Crystal; Symmetry; Method; N(E) within ~0.4 eV of EF [states/eV per atom]
S2Se5TeTi3W; P3m1; vdW-DF; 0.366